Simulation summary

At the r2SCAN+rVV10 level, Ba2InPaS6 (P21/c) shows a per-atom electron population of the occupied Pa(5f) states of 1.7, a Pa 5f-band center vs. VBM (occupied states) of -1.01 eV, a per-atom electron population of the occupied S(3p) states of 4.8 and a S 3p-band center vs. VBM (occupied states) of -1.48 eV. According to DFT-r2SCAN, CuNiCoGe2 (Pmma) has a per-atom electron population of the occupied Co(3d) states of 8.0, a Co 3d-band center vs. E_F (occupied states) of -2.11 eV, a per-atom electron population of the occupied Ni(3d) states of 8.9, a Ni 3d-band center vs. E_F (occupied states) of -2.40 eV, a per-atom electron population of the occupied Cu(3d) states of 9.7 and a Cu 3d-band center vs. E_F (occupied states) of -3.54 eV. At the DFT-r2SCAN level, CuRh4La2Sb3 (P-4m2) shows a per-atom electron population of the occupied Cu(3d) states of 9.7, a Cu 3d-band center vs. E_F (occupied states) of -2.59 eV, a per-atom electron population of the occupied Sb(5s) states of 1.5, a Sb 5s-band center vs. E_F (occupied states) of -10.28 eV, a per-atom electron population of the occupied Sb(5p) states of 3.3 and a Sb 5p-band center vs. E_F (occupied states) of -3.82 eV. According to DFT-r2SCAN, RuMg2Sc3 (P4/mmm) has a per-atom electron population of the occupied Sc(3d) states of 2.0, a Sc 3d-band center vs. E_F (occupied states) of -1.46 eV, a per-atom electron population of the occupied Ru(4d) states of 7.5 and a Ru 4d-band center vs. E_F (occupied states) of -2.22 eV. According to DFT-r2SCAN, Rh2BaGe4S6 (Pbca) has a per-atom electron population of the occupied Ba(5p) states of 6.0, a Ba 5p-band center vs. VBM (occupied states) of -12.40 eV, a per-atom electron population of the occupied Rh(4d) states of 8.2, a Rh 4d-band center vs. VBM (occupied states) of -2.17 eV, a per-atom electron population of the occupied Ge(4s) states of 1.4 and a Ge 4s-band center vs. VBM (occupied states) of -8.11 eV. At the r2SCAN+rVV10 level, YLa3Tl4S8 (R-3m) shows a per-atom electron population of the occupied Tl(6s) states of 1.9, a Tl 6s-band center vs. VBM (occupied states) of -4.31 eV, a per-atom electron population of the occupied Tl(6p) states of 0.9, a per-atom electron population of the occupied La(5d) states of 1.7, a per-atom electron population of the occupied La(4f) states of 0.2 and a La 4f-band center vs. VBM (occupied states) of -1.67 eV. At the DFT-r2SCAN level, AgNiSr2As2 (P-6m2) shows a per-atom electron population of the occupied Ni(3d) states of 9.0, a Ni 3d-band center vs. E_F (occupied states) of -1.01 eV, a per-atom electron population of the occupied Ag(4d) states of 9.8, an Ag 4d-band center vs. E_F (occupied states) of -5.33 eV, a per-atom electron population of the occupied As(4s) states of 1.7 and an As 4s-band center vs. E_F (occupied states) of -10.86 eV. According to DFT-r2SCAN, SrBaSi4 (C2221) has a per-atom electron population of the occupied Ba(5p) states of 6.0, a Ba 5p-band center vs. E_F (occupied states) of -14.01 eV, a per-atom electron population of the occupied Si(3p) states of 3.3 and a Si 3p-band center vs. E_F (occupied states) of -3.47 eV. According to r2SCAN+rVV10, C8H7O9Tb (P-1) has a per-atom electron population of the occupied O(2p) states of 4.7 and an O 2p-band center vs. VBM (occupied states) of -3.20 eV. According to DFT-r2SCAN, Li5Sr2Ag5 (Pmmm) has a per-atom electron population of the occupied Ag(4d) states of 9.9 and an Ag 4d-band center vs. E_F (occupied states) of -4.91 eV. According to DFT-r2SCAN, Ga2Zn10Y (Fmmm) has a per-atom electron population of the occupied Y(4d) states of 2.9, an Y 4d-band center vs. E_F (occupied states) of -2.42 eV, a per-atom electron population of the occupied Zn(3d) states of 10, a Zn 3d-band center vs. E_F (occupied states) of -8.01 eV, a per-atom electron population of the occupied Ga(4s) states of 1.3 and a Ga 4s-band center vs. E_F (occupied states) of -7.29 eV. At the DFT-r2SCAN level, Ga3ZnAg4 (Immm) shows a per-atom electron population of the occupied Ga(4p) states of 2.4 and a Ga 4p-band center vs. E_F (occupied states) of -3.93 eV. At the DFT-r2SCAN level, ZrS (P63/mmc) shows a per-atom electron population of the occupied Zr(4d) states of 3.2, a Zr 4d-band center vs. E_F (occupied states) of -3.15 eV, a per-atom electron population of the occupied S(3p) states of 4.5 and a S 3p-band center vs. E_F (occupied states) of -5.44 eV. According to DFT-r2SCAN, In3AuYb3Ge2 (P-62m) has a per-atom electron population of the occupied In(5s) states of 1.0, an In 5s-band center vs. E_F (occupied states) of -6.23 eV, a per-atom electron population of the occupied In(5p) states of 2.0, an In 5p-band center vs. E_F (occupied states) of -3.58 eV, a per-atom electron population of the occupied Ge(4s) states of 1.2 and a Ge 4s-band center vs. E_F (occupied states) of -8.85 eV. According to DFT-r2SCAN, Fe3Rh4Si (I4/mmm) has a per-atom electron population of the occupied Fe(3d) states of 6.4, a Fe 3d-band center vs. E_F (occupied states) of -3.86 eV, a per-atom electron population of the occupied Rh(4d) states of 8.4, a Rh 4d-band center vs. E_F (occupied states) of -3.32 eV, a per-atom electron population of the occupied Si(3p) states of 2.9 and a Si 3p-band center vs. E_F (occupied states) of -5.12 eV. At the r2SCAN+rVV10 level, AgO2F2 (C2/m) shows a per-atom electron population of the occupied Ag(4d) states of 9.3, an Ag 4d-band center vs. VBM (occupied states) of -2.79 eV, a per-atom electron population of the occupied O(2p) states of 3.7, an O 2p-band center vs. VBM (occupied states) of -4.78 eV, a per-atom electron population of the occupied F(2p) states of 5.6 and a F 2p-band center vs. VBM (occupied states) of -3.61 eV.